Calculated properties

Formula; Symmetry; Case; Method; Remark; Result
Ca6Ag16N (211); Im-3m, No. 229; terminated by 2 Ag over Ca2Ag2; DFT-r2SCAN; -; work function 3.38 eV
CsAgNpS3; Cmcm, No. 63; neutral sulfur-site vacancy, Wyckoff position 4c at (0, 0.95, 0.25), S-rich limit; r²SCAN+rVV10; -; formation energy 2.90 eV
BaTeO3 (010); P21/m, No. 11; terminated by O over BaTeO, from the bulk band edges; DFT-HSE06; -; ionization energy 6.51 eV
IrSbP; P21/c, No. 14; phosphorus-site sulfur; r²SCAN with HSE06 band edges; further charges may be stable; emission width at 300 K (hole capture at charge -1) 0.30 eV
AgBiF4 (100); P4/mmm, No. 123; terminated by half a plane of AgF2 over BiF2, from the bulk band edges; DFT-r2SCAN; -; ionization energy 6.51 eV
Cu2V0.5As1.5O7; C2/c, No. 15; statistically disordered mixed crystal; DFT-r2SCAN; -; formation energy -1.30 eV/atom
La6C2N; C2/m, No. 12; -; r²SCAN+rVV10; -; "layer spacing in the crystal 6.79 Å; shortest contact between layers 4.14 Å"
HfRhGa; P-62m, No. 189; dilute solid solution of silicon; DFT-r2SCAN; it replaces Ga; "heat of solution at saturation 0.32 eV; change of volume -1.9 Å³ per solute atom"
In2SnO5; Cmcm, No. 63; -; DFT-r2SCAN; -; "nearest neighbours (Sn–O) 1.99 Å; nearest neighbours (In–O) 2.08 Å"
YWN3; P21/m, No. 11; hydrogen at an interstitial site, at the chemical potential limit most favorable to the defect; r²SCAN with HSE06 band edges; -; "formation energy with Fermi level at valence band top (charge +1) -0.99 eV; formation energy with Fermi level at valence band top (charge 0) 1.37 eV; formation energy with Fermi level at valence band top (charge -1) 3.74 eV"
cubic In2O3; -; indium-site zinc paired with oxygen-site fluorine; PBE0; -; transition level above valence band (+1/0) 0.87 eV
SrGeO3 (001); P21/c, No. 14; terminated by SrO over O; DFT-r2SCAN; -; tensile surface stress averaged over directions 0.3 N/m